Simulation summary

Cd2SbTaAs4 (Pmm2) was studied in PET-OMAD-S+D3(BJ) (machine-learned potential) (remark: without LO-TO splitting), where its ω_max(Γ) equals 275 1/cm.

Within r2SCAN, tetragonal InTlTe₂ (I4/mcm, no. 140) is found to have a lowest Γ-point phonon frequency excluding acoustic modes (imaginary reported as negative) of 15.48 1/cm.

Within PBEsol, ScNbH₂ (scandium niobium hydride) (Pmmm, no. 47) (+3.6% biaxial (100) strain at constant perpendicular cell length) is found to have a D(E) averaged from about 0.2 eV below to about 0.2 eV above EF of 0.476 states/eV per atom.

Within PBE, CsCl-type ZnMn (-1.6% equibiaxial strain in (001)) is found to have a D(E) averaged from about 0.4 eV below to about 0.4 eV above EF of 0.610 states/eV per atom, a highest phonon frequency at q = 0 for the cell used in the calculation of 242.2 1/cm, a maximum spin magnetic moment on a single atom of 3.319 Bohr magnetons, a strain energy of -0.190 meV per atom and a ⟨σ∥⟩ (tension positive) of 0.087 GPa. As measured, unstrained Mn0.50Zn0.50 (alloy, β1, CsCl type, Pm-3m) has an ordered moment of 3.4 μB (for Mn, canted, total Mn moment, neutron diffraction).

2H-MoTe₂ (P6₃/mmc, no. 194) (at 1.5 gigapascals) was studied in rev-vdW-DF2, where its lowest Γ-point phonon frequency excluding acoustic modes (imaginary reported as negative) equals 29.94 1/cm.

ThPd₂H₂ (thorium palladium hydride) (P6/mmm, no. 191) was studied in PBEsol, where its atomic volume equals 13.2 Å3/atom.

Within PBE, In₄PO₄Cl (C2/m, no. 12) is found to have a ΔHf of -1.02 eV atom⁻¹.

Within PBE, Tm₄MnS₇ (thulium manganese sulfide) (Cm, no. 8) is found to have an atomic volume of 21.3 Å3/atom.

Within PBE+D3(BJ), MoSTe (P-3m1) is found to have an atomic volume of 20.6 Å3/atom.

Within HSE03, MoSeTe (P3̄m1, no. 164) is found to have a calculated electronic band gap of 0.75 eV.

ZrTa2NbN4 (Cmmm) (at 1.5 GPa) was studied in WC, where its D(E) averaged from about 0.2 eV below to about 0.2 eV above EF equals 0.384 states/eV per atom.

Within HSE06, SnO (tin oxide) (Pnma, no. 62) is found to have a calculated electronic band gap of 2.25 eV. When SnO (P4/nmm) is measured, the band gap is 0.7 eV (indirect, approximate).